DFT results

| Crystal | Space group | System | Functional | Remark | Result |
|---|---|---|---|---|---|
| α-Al2O3 | R-3c | Zr on Al's site next to interstitial H, charge -2, spin 1, about C3 symmetry, nucleus: O with 3 Al at 1.79 to 1.88 Å and 1 Zr at 2.15 Å, 2.15 Å from the atom with the most spin, mean of 3 alike | DD-PBE0 on HSE06 geometries | - | Fermi contact hyperfine coupling a_iso of ¹⁷O 1.18 MHz; ¹⁷O dipolar hyperfine coupling T (A∥ = a_iso + 2T) 2.38 MHz; ¹⁷O quadrupole coupling constant 2.68 MHz; Voronoi spin population of the atom 0.094 electrons |
| amorphous In-Zn oxide (In:Zn = 2:1) | - | O atom (bonded to 4 In at 2.11 to 2.25 Å), defect-free, quenched sample 3 | HSE06 on r2SCAN geometries | such values missed their lab check; a learned potential made the glass | ¹⁷O quadrupolar coupling constant C_Q -2.01 MHz |